Computed values

According to r²SCAN+rVV10, Ce-doped m-HfO₂ (P21/c), 6.25 cat% Ce (epitaxial constraint: polar phase (001), biaxial strain 0%, orientation of lowest energy for this phase, 1 SQS, Hf₃₀Ce₂O₆₄) has an average AIM (Bader) charge of Ce of 2.41 e, an average AIM (Bader) charge of Hf of 2.72 e and an average AIM (Bader) charge of O of -1.35 e.